Calculated properties

Q: What does r2SCAN-D4/SMD//B3LYP-D4 give for Ge–Ge bond scission by HF2⁻ in water for the germanium model cluster Ge(OH)F2–GeH3 (microsolvated by 3 extra waters, 1 mol/L etchant, associative route) (remark: this method missed its lab check)?
A: The relative Gibbs energy of the pre-reactive complex (25 °C, separated reactants as zero) is 17.8 kJ mol⁻¹, the relative free energy ΔG of the adduct IM1 at 25 °C (separated reactants taken as zero) is -4.4 kJ mol⁻¹, the ΔG(TS2) vs. separated reactants (Ge–F formation, 3 H transfers, 25 °C) is 28.8 kJ mol⁻¹, the Gibbs free energy of the second intermediate (adduct) relative to the separated reactants at 25 °C is -0.3 kJ mol⁻¹, the Gibbs energy of the third transition state relative to the separated reactants (Ge-Ge breaks and H transfer, 25 °C) is 119.1 kJ/mol and the free-energy change for forming the third intermediate (cleaved bond, new group at the reaction centre) from the separated reactants at 25 °C is 96.4 kJ mol⁻¹.